DFT results

Ba2CN2O [No. 166]
functional: MS1
computed minimum direct energy gap: 3.337 eV

PdCuAsSe [No. 129]
functional: DFT-HSE06
average DOS within approximately ±0.2 eV of the Fermi level: 0.238 states/eV per atom

ordered Cd0.5Zn0.5Se0.5Te0.5 [No. 160], under biaxial strain of +1.6% in the (10-10) plane
functional: PBEsol+D3
computed minimum direct energy gap: 0.425 eV

ordered In0.5Al0.5P0.25As0.75 [No. 115], same cell size and shape as In2Al2PSb3
functional: DFT-r2SCAN
mean nearest-neighbour (NN) spacing: 2.659 Å
mean bond length between the As site and its 4 nearest neighbours: 2.682 Å